Simulation summary

crystal & space group & method & result \\
\hline
Ag$_{4}$P$_{3}$ & R$\bar{3}$, No. 148 & r2SCAN+rVV10 & density ρ 6.91 g cm⁻³; signed distance to the hull of all other phases (positive above) 211 meV/atom; crystal binding energy relative to isolated atoms 3.15 eV atom⁻¹ \\
BaVO$_{3}$ & P6$_{3}$/mmc, No. 194 & r2SCAN & mean atomic volume 13 Å^3/atom \\